Simulation summary

Calculations on CuSn2S4 in Fd-3m with r²SCAN+rVV10, for the best-conducting or the mean polarisation yield an E_pl of the lowest plasmon mode (best-conducting or average polarization) of 1.04 eV.
Calculations on Bi7Te in Pnnm (wavelength: 633, thickness: 10) with r²SCAN+rVV10, for the best-conducting or the mean polarisation yield an E_pl of the lowest plasmon mode (best-conducting or average polarization) of 14.08 eV.
Calculations on Ho2NiGe6 in Amm2 with r²SCAN, for the best-conducting or the mean polarisation (remark: above a zero of ε1 at 0.80 eV that is too damped to count) yield an E_pl of the lowest plasmon mode (best-conducting or average polarization) of 16.41 eV.
With r²SCAN, for the best-conducting or the mean polarisation, we obtain for Ca4YIr in I4/m (remark: above a zero of ε1 at 0.73 eV that is too damped to count) an E_pl of the lowest plasmon mode (best-conducting or average polarization) of 10.04 eV.
With r²SCAN+rVV10, for the best-conducting or the mean polarisation, we obtain for In3TaS2 in R3m (remark: above a zero of ε1 at 4.75 eV that is too damped to count) an E_pl of the lowest plasmon mode (best-conducting or average polarization) of 14.86 eV.
Calculations on Ta5AlGe2 in I4/mcm (wavelength: 1240, thickness: 10) with r²SCAN, for the best-conducting or the mean polarisation (remark: above a zero of ε1 at 0.29 eV that is too damped to count) yield an E_pl of the lowest plasmon mode (best-conducting or average polarization) of 20.38 eV.
With r²SCAN, for the best-conducting or the mean polarisation, we obtain for Li2CaB3 in Cmcm (remark: above a zero of ε1 at 5.46 eV that is too damped to count) an E_pl of the lowest plasmon mode (best-conducting or average polarization) of 7.70 eV.
Calculations on LiTiO2 in Fd-3m with r²SCAN, for the best-conducting or the mean polarisation (remark: above a zero of ε1 at 0.38 eV that is too damped to count) yield an E_pl of the lowest plasmon mode (best-conducting or average polarization) of 2.16 eV.